DFT-PBEsol run on 4H-silicon carbide, Na_i, 4H polytype, charge state +1 (remark: from a small supercell, whose images affect the defect strongly) finished: on-site force constant of Na along the softest direction = 15.8 eV/Å², on-site IFC of Na (intermediate axis) = 22.9 eV/Å², on-site force constant of Na along the stiffest direction = 22.9 eV/Å²
DFT-PBEsol run on zinc-blende boron phosphide, Na_i, in the q = +1 charge state finished: Na self-force constant (same in all directions) = 19.9 eV/Å²
DFT-r2SCAN run on GaAs (gallium arsenide), Na_i, in the q = +1 charge state finished: Na self-force constant (same in all directions) = 5.9 eV/Å²